Calculated properties

1. L12 Fe3Ga in Pm-3m, #221, (111) slab: RPBE sulfur adsorption energy calculated with the RPBE functional -1.68 eV